| crystal | space group | case | theory | result |
|---|---|---|---|---|
| Fe2Ni3Au | P4/mmm | keeping the Fe2Ni3Cu lattice | PBEsol | lowest optical phonon at the zone centre (negative if imaginary) 86.60 cm⁻¹ |
| Bi2ScAlO6 | R-3 | - | PET-OMat-S (machine-learned potential) | lowest optical phonon at the zone centre (negative if imaginary) 108.1 cm⁻¹; mean lattice thermal conductivity at 300 K 3.992 W/(m K); lattice thermal conductivity across the c axis at 300 K 3.853 W/(m K); lattice thermal conductivity along the c axis at 300 K 4.270 W/(m K); mean lattice thermal conductivity at 300 K with a single isotope of each element 3.992 W/(m K) |